{"compound": "TaNb5N6", "space_group": "P-6m2", "system": "at 5 GPa", "method": "SevenNet-0 (machine-learned potential)", "volume [Å³/atom]": 10.7}
{"compound": "AlIn3P3Sb", "space_group": "Pmm2, orthorhombic", "system": "in the In3AlAs3Sb lattice", "method": "PBEsol", "remark": "doubtful: the gap is so narrow that the bands may be crossed or inverted", "computed lowest direct bandgap [eV]": 0.058}